SnTeS4 [P2/m, no. 10] by HSE12s => computed Eg^dir 1.615 eV